| formula | space group | case | method | remark | result |
|---|---|---|---|---|---|
| CrHfCN | Cm | neutral Cr-site vacancy, 32-atom supercell | mBEEF | doubtful: the moment doesn't fit the electron count, so bands are partly filled on this k-mesh | theoretical highest occupied to lowest unoccupied eigenvalue gap 0.000 eV |
| Au3Ag8(100) | C2/m | 8.7 Å thick film | HSE06 | doubtful: it includes the strain energy of another functional's geometry | specific surface energy 0.94 J/m^2 |
| Mg5Y3 | Cmmm | neutral Mg-site vacancy (site 2 of 3), 32-atom supercell, Y-rich conditions | HSE06 | doubtful: it includes the strain energy of another functional's geometry | energy of formation 1.32 eV |
| Hf3Rh2NiGa3 | P-62m | - | HSE06 | - | DOS near EF (about ±0.2 eV) 0.378 states/eV per atom |
| VPt12Zn3 | P4/mmm | Ni dopant on a Pt site (site 2 of 5), x_Ni = 4.17% | r2SCAN | - | DOS near EF (about ±0.4 eV) 0.772 states/eV per atom |
| iron indium selenide | I-4 | Cu dopant on a Fe site, site fraction 1/5 | r2SCAN+rVV10 | - | net spin magnetization integrated over the cell 17 Bohr magnetons; largest local spin magnetic moment μ_spin 3.532 Bohr magnetons |
| CaCu3Si3GeO12 | R-3 | - | r2SCAN+rVV10 | - | formation energy per atom -2.16 eV/atom |
| BaPt2Ga2 | I4/mmm | neutral native Ba interstitial, pure-element reservoirs, 25-atom supercell | r2SCAN | doubtful: the cell, or its vacuum, may be too small for this result | energy of formation 2.08 eV |
| InB4Sb5 | Cm | - | OFR2 | - | DOS near EF (about ±0.4 eV) 0.137 states/eV per atom |
| MnB2TiO6 | R-3 | - | r2SCAN | - | largest local spin magnetic moment μ_spin 4.407 Bohr magnetons |
| Al3In2GaP4As2 | Cm | - | HSE06 | - | formation energy per atom -0.53 eV/atom |
| 2H-BaNiO3 | P63/mmc | Au substituting for Ni, 1 in 6 | PBEsol | - | substitutional energy 3.87 eV |
| Ti2Ga5 | P4/mbm | - | PBEsol | - | average volume per atom 16.2 Å³ per atom |
| Na2AgTlF6 | R3 | neutral Na-site vacancy (site 2 of 2), 30-atom supercell | r2SCAN | - | net spin magnetization integrated over the cell 1 Bohr magnetons; largest local spin magnetic moment μ_spin 0.460 Bohr magnetons |
| La2MoO6 | P21/c | neutral He interstitial, 36-atom cell, from the pure elements | HSE06 | - | energy of formation 0.30 eV |
| MgCu6Zn6 | P6/mmm | neutral Mg-on-Zn antisite (15-fold site), 39-atom cell, from the pure elements | LDA | doubtful: it includes the strain energy of another functional's geometry | energy of formation -0.25 eV |
| AgCdAlTe3 | Cm | Sn substituting for Al, 1 in 6 | HSE06+SOC | doubtful: the cells may be in different spin or electronic states, so their differences needn't come from the stated change | theoretical maximum gap around the Fermi energy 0.289 eV |
| YScCu2 | P4/mmm | - | PET-OMat-S (machine-learned potential) | - | lowest Γ-point phonon frequency excluding acoustic modes (imaginary reported as negative) 100.9 1/cm |
| kesterite Cu2ZnSnSe4 | I-4 | Sb substituting for Cu (site 1 of 2), 1 in 8 | PBEsol | doubtful | substitutional energy 2.21 eV |
| La3Ag3In | P-1 | (010) surface, 11.2 Å film | PBEsol | - | work function φ 2.91 eV |
| PbCdSnS3(11-20) | P3m1 | 6.0 Å thick film | PET-OMat-S (machine-learned potential) | - | specific surface energy 0.33 J/m^2 |
| PbCd4S3Se2 | C2/m | As substituting for Se, 1 in 10 | HSE06 | doubtful: the k-points may have missed a band edge, or a crossing of bands | theoretical maximum gap around the Fermi energy 0.842 eV; theoretical highest occupied to lowest unoccupied eigenvalue gap 0.000 eV |
| RuNi | P3m1 | - | r2SCAN | - | unit cell dimension a 2.639 Å; lattice parameter c 12.13 Å; volumetric mass density 10.88 g/cm³; mean NN distance 2.512 Å; smallest interatomic separation 2.462 Å |
| Ag4Cu3 | R-3m | neutral Ag vacancy (next to 9 Ag and 3 Cu), 28-atom cell | TM | - | DOS near EF (about ±0.4 eV) 0.290 states/eV per atom |
| KSrBr3 | R-3 | Se dopant on a Br site, x_Se = 4.17% | WC | - | net spin magnetization integrated over the cell 1 Bohr magnetons; largest local spin magnetic moment μ_spin 0.360 Bohr magnetons |
| SrPd3CuAg | P63/mmc | - | PBEsol | - | DOS near EF (about ±0.4 eV) 0.442 states/eV per atom; mixing energy relative to SrPd3Cu2 and SrPd3Ag2 in the P6/mmm structure 27.20 meV per atom |
| LaPdIn | P31m | neutral La-site vacancy, 27-atom supercell | r2SCAN | - | DOS near EF (about ±0.4 eV) 0.669 states/eV per atom |
| HfRhNiSn | F-43m | neutral Rh on the Hf site, 32-atom supercell | rMS-RPBEl | - | DOS near EF (about ±0.4 eV) 0.681 states/eV per atom |
| Ti2NbC2N | I4mm | neutral native C interstitial, 30-atom supercell | r2SCAN+SOC | - | DOS near EF (about ±0.4 eV) 0.332 states/eV per atom |
| Y2TaNbN4O2 | C2 | - | LDA | - | hole conductivity effective mass (directional harmonic mean) 1.642 m_e |
| LaZn2GaAl(010) | Imm2 | 10.5 Å thick film | r2SCAN | - | mean NN distance 2.675 Å; separation of the film's two opposite outermost atomic planes 8.692 Å; smallest interatomic separation 2.490 Å |
| Sc6Ir5Pt(010) | Cmmm | 13.3 Å thick film | HSE06 | - | work function φ 3.99 eV |